Computed values

At the LAK on r2SCAN geometries level, an O atom (bonded to 2 Ga and 1 Zn; 3.70 Å from the defect) at interstitial H (charge -1; as a hydroxyl; nearest metals Zn at 2.6 Å, In at 2.7 Å, In at 2.7 Å, Ga at 3.0 Å and Ga at 3.3 Å) in low-density amorphous InGaZnO4 (5.24 g/cm³) (remark: such values missed their lab check; a learned potential made the glass; metals trap two of the electrons, and in HSE06 such forms are almost never as stable as charge +1; includes a lasting rearrangement of the glass) shows a C_Q (e²qQ/h) of ¹⁷O of 5.40 MHz.